YPtSn [Pnma], r2SCAN structure, axes b < a < c by DFT-HSE06 -> G/A (ballistic) across (111) 0.444 ×10¹⁵ S/m²
single gas-phase pair of neutral Pd and Lu atoms, head-on impact, CM-frame energies, lowest electronic state obtained by scalar-relativistic PBE0 (remark: not checked against measurements) -> closest-approach distance at 1000 eV 0.713 Å, closest-approach distance at 3000 eV 0.527 Å
bond scission in a free SeO2(OH) molecule to form SeO2 and OH by B2GP-PLYP-D3(BJ)//ωB97X-D3(BJ) (remark: not checked against measurements) -> dissociation energy at 0 K 0.84 eV
surface-hydroxylated m-HfO2(-111) (2.3 OH_t and 2.3 OH_br per nm²), Hf atom (in HfI2; bonded to 2 I, and to 3 O of the surface) of the adsorbed product of the step O-H* + O-HfI3* → (O)2HfI2* + HI (earlier: HfI4 binds at O-H and loses I as HI), adsorbate coverage of 0.76 per nm² by PBEsol ΔSCF on r2SCAN+rVV10 geometries (remark: its lab check passed, but had no case like this; its calibration, in a metal, may not carry over; the product may have lower forms; less sure for a transition metal in a compound) -> binding energy Eb of the hafnium 4f7/2 level with respect to the vacuum level of the surface without adsorbates (calibrated to one measured line) 20.74 eV
gas-phase reaction Al(NMe2)(OH)2 → Al(OH)2 + NMe2 by PBE0-D3(BJ) -> interatomic distance from aluminum to the nitrogen atom of the leaving ligand in the reactant 1.763 Å, total WMBO to the leaving ligand 0.84, relaxed force constant of the bond that breaks 402 N/m, QTAIM charge of the leaving ligand in the reactant -0.80 e, electronic dissociation energy to unrelaxed fragments 377 kJ/mol
amorphous Si2N2O with 1.7 NH2, 3.4 OH and 3.4 NH per nm², SiH3Cl adsorbed, 1.18 nm² cell by transition-state theory on HSE06-D3(BJ)//r2SCAN+rVV10 (remark: not checked against measurements; one patch of a glass that a learned potential made; the slab has a lower form) -> activation energy for molecular desorption from the Arrhenius equation at 250 °C 0.40 eV, decadic logarithm of the molecular desorption rate constant in s⁻¹ at 150 °C 11.0, decadic logarithm of the molecular desorption rate constant in s⁻¹ at 250 °C 11.9, decadic logarithm of the molecular desorption rate constant in s⁻¹ at 350 °C 12.5, decadic logarithm of the molecular desorption rate constant in s⁻¹ at 450 °C 12.9
gas-phase dissociative ionization e⁻ + MoCl4(NEtMe) → MoCl4⁺ + NEtMe + 2 e⁻ by ωB97M-V//ωB97X-D3(BJ) (remark: not checked against measurements) -> thermochemical threshold Eth(0 K) 10.68 eV
the reaction Al(CH3)2* + TaI5* → Al(CH3)2I* + TaI4* on Al-terminated Al3Ta(110) by optB88-vdW//rev-vdW-DF2 (remark: this method puts whole depositions too far uphill) -> reaction energy E_rxn, non-interacting separate adsorbates -1.55 eV
dissociative electron capture by gaseous ReO2 to give ReO⁻ and atomic oxygen by ωB97M-V//ωB97X-D3(BJ) (remark: not checked against measurements) -> thermochemical threshold Eth(0 K) 4.93 eV
low-cristobalite SiO2(101) with 4.9 single silanol groups per square nanometre, reaction Y-O-H* + HfCl4 → Y-O-HfCl3* + HCl (next cycle's ligand exchange; following O-H* + YCp3 → O-Y(C5H5)2* + CpH and then O-Y(C5H5)2* + H2O → O-Y(C5H5)(OH)* + CpH and then O-Y(C5H5)(OH)* + H2O → O-Y(OH)2* + CpH; the grafted Y is bonded to three O and one OH of the surface), surface cell area 1.63 nm² by rev-vdW-DF2//r2SCAN+rVV10 (remark: not checked against measurements; a surface group had already gained or lost an atom, unlike in the equation; the starting fragment isn't quite the equation's) -> adsorption energy before reaction (negative if bound) -2.24 eV, energy change on going from the separated reactants to the separated products -0.52 eV, overall reaction energy at the best site found, separated reactants to separated products -0.67 eV, reaction energy ΔE, separated reactants → adsorbed products (before desorption) -1.12 eV, energy of desorption of the gaseous product 0.60 eV
N at the Σ3 (111)[1-10] symmetric tilt grain boundary in fcc Cu, most stable site, one solute atom per 0.66 nm² by DFT-r2SCAN -> nearest Cu neighbour distance from the N solute 1.91 Å, Bader charge of solute N -1.25 e, Voronoi polyhedral volume of the N solute atom 7.0 Å3
β-Si3N4(0001) surface with 6.0 Cl atoms and 6.0 NH groups per nm², etch step (*N)2(*NH)SiCl + H2O(g) → (*N)2(*NH)Si(OH) + HCl(g) (H2O replacing Cl), 1.50 nm² supercell by transition-state theory on HSE06-D3(BJ)//r2SCAN+rVV10 with a ωB97M-V cluster correction (remark: r2SCAN+rVV10 missed its lab check on barriers) -> log₁₀ of the barrier-crossing rate (s⁻¹ per free site) from the gas phase at 25 °C and 1 Torr -20.6, log₁₀ of the barrier-crossing rate (s⁻¹ per free site) from the gas phase at 250 °C and 1 Torr -11.1, log₁₀ of the barrier-crossing rate (s⁻¹ per free site) from the gas phase at 600 °C and 1 Torr -5.9, log₁₀ of the surface reaction rate constant k (s⁻¹) from the adsorbed state at 25 °C -14.2